DFT results

PBEsol run on alpha-cristobalite SiO2 (101) surface carrying 4.9 × 10¹⁴ single silanols/cm², band of the Hf-O stretch of O bonded to Hf and Si (mixed with the O-Si stretch of SiH3 bonded to O; one mode per cell) at the reacting site after the step Hf-O-H* + SiH3(NiPr2) → Hf-O-SiH3* + HNiPr2 (earlier: HfCl4 binds at O-H and loses Cl as HCl, then H2O replaces the grafted group's Cl with OH, releasing HCl (three times)), slab model with a cell area of 1.6 nm² (remark: not checked against measurements; the product may have lower forms; less sure, as it couples to atoms that were held) finished: IR band intensity per simulation cell (electric field along the surface normal) = 60 km/mol